When WMoSi4 (C2/m) is calculated with revPBE (remark: doubtful: it includes the strain energy of another functional's geometry), the E_f is -0.4 eV atom⁻¹.
When rhombohedral Sc2CO (R-3m) is calculated with DFT-PBEsol, the E_f is -2.0 eV atom⁻¹.
We ran DFT-PBE on orthorhombic TaNb2Co8Ni (Pmm2) and found that its E_f is -0.2 eV atom⁻¹.
We ran DFT-PBEsol on TaNbC2 (P-6m2) and found that its E_f is -0.2 eV atom⁻¹.